Simulation summary

[MS2] LaPO3 in R3m: hole mass (harmonic mean over directions) = 1.453 m_e